According to r2SCAN, Cu diffusion along the Σ3 (111)[1-10] symmetric tilt grain boundary in fcc Rh (remark: this method missed its lab check) has an energy of the substitutional Cu above the most stable state of Cu there of 0.00 eV and an energy of the pair of substitutional Cu and a vacancy on Rh sites above the most stable state of Cu there of 1.60 eV.